Q: What does DFT-HSE06 give for BiScTiO6 in I4?
A: The computed electronic band gap is 3.2 eV.

Q: What does DFT-r2SCAN give for TiV4Ag (001) in P4/nmm?
A: The specific surface energy is 1.0 J/m^2.